{"compound": "Ba₂AgAl₄Ge₃", "space_group": "P-4m2", "method": "r2SCAN", "density [g/cm³]": 5.13}